Calculated properties

crystal & case & functional & remark & result & measured \\
\hline
GaN(0001) contacted by ZrCu$_5$ & - & r2SCAN with HSE06 band edges & this method failed its lab check & electron barrier height 0.74 eV; hole barrier height 2.42 eV & - \\
I-42d AgAlS2(103) on I-42d CuInS2(103) & - & r2SCAN+rVV10 with dielectric-dependent hybrid r2SCAN band edges & not checked against measurements & valence band offset E$_v$(AgAlS$_2$) − E$_v$(CuInS$_2$) -1.32 eV; conduction band offset E$_c$(AgAlS$_2$) − E$_c$(CuInS$_2$) 1.33 eV & - \\
tetragonal LaOF(001) deposited on rhombohedral MgCN$_2$(01-12) & - & r2SCAN+rVV10 & - & work of separation per unit area 1.01 J/m²; minimum distance across the interface d$_{min}$ 1.94 Å; interface dipole barrier 0.62 eV & - \\
cubic ThGe(100) deposited on cubic HfPdSn(110) & - & r2SCAN+rVV10 & - & minimum distance across the interface d$_{min}$ 2.68 Å; interface dipole barrier -0.47 eV & - \\
AuZr on amorphous ZrO2 & - & DFT (r2SCAN) & a learned potential made the glass & metal work function after separation from the dielectric 3.464 eV; work of separation with slabs frozen at the interface geometry 3.421 J/m² & - \\
Pmc21 InGaN2(100) [wurtzite (11-20)] on Imma SiB3(110) & - & r2SCAN+rVV10 with HSE06 band edges & - & valence band offset E$_v$(InGaN$_2$) − E$_v$(SiB$_3$) -0.45 eV; conduction band offset E$_c$(InGaN$_2$) − E$_c$(SiB$_3$) -1.05 eV & - \\
6H-SiC(000-1) contacted by Hf$_2$Ga$_3$ & - & DFT (r2SCAN) & - & interfacial energy σ 1.53 J/m² & - \\
tetragonal BaZrN$_2$(001) on hexagonal BaAgP(10-10) & - & r2SCAN+rVV10 with HSE06 band edges & - & valence band offset E$_v$(BaZrN$_2$) − E$_v$(BaAgP) -0.30 eV; conduction band offset E$_c$(BaZrN$_2$) − E$_c$(BaAgP) 0.95 eV & - \\
phosphorene on MgAl2S4 & - & r2SCAN+rVV10 & - & E$_{bind}$ 14.93 meV Å⁻²; interlayer separation 3.608 Å; interfacial dipole step ΔV 0.101 eV & - \\
cubic Ra(111) deposited on monoclinic SrSiO$_3$(10-1) & - & r2SCAN+rVV10 & - & minimum distance across the interface d$_{min}$ 2.77 Å; interface dipole barrier 0.06 eV & - \\
P4mm PbTiO3(100) on I41/a BaWO4(001) & - & r2SCAN+rVV10 & - & work of separation per unit area 1.16 J/m²; minimum distance across the interface d$_{min}$ 2.17 Å; interface dipole barrier 0.57 eV & - \\
cubic Ge(110) on cubic CdS(110) & - & r2SCAN+rVV10 with HSE06 band edges & - & valence band offset E$_v$(Ge) − E$_v$(CdS) 1.82 eV & the interface of Ge with CdS: valence band offset = 1.75 eV (Ge's edge is the higher, amorphous Ge on cleaved CdS, photoemission) \\
Re(0001) on W2C(101) (ζ-Fe2N structure) & - & r2SCAN+rVV10 & - & interface separation energy 4.66 J/m²; metal–substrate work of adhesion W$_a$ (not exceeding 2σ_metal) 4.66 J/m²; angle of contact 63 degrees; interface spacing 1.67 Å & - \\
tetragonal ZrSiS(001) on top of tetragonal AgGaSe$_2$(101) & - & r2SCAN+rVV10 with HSE06 band edges & this method failed a lab check: a barrier's change between two metals on one substrate & electron barrier height 0.53 eV; hole barrier height 0.85 eV & - \\
Ge in place of In at the interface of TiN(001) on InP(001) & 0.72×10¹⁴ per cm² & DFT (r2SCAN) & a nearly equal site gives another shift; an idealized interface; this method failed its lab check on Si and Ge & interface segregation energy with respect to a bulk-like site in InP -0.37 eV & - \\
P63/mmc TlInS2(10-10) on Pnma Ba3GeO(010) & - & r2SCAN+rVV10 with HSE06 band edges & - & valence band offset E$_v$(TlInS$_2$) − E$_v$(Ba$_3$GeO) -0.98 eV; conduction band offset E$_c$(TlInS$_2$) − E$_c$(Ba$_3$GeO) -0.78 eV & - \\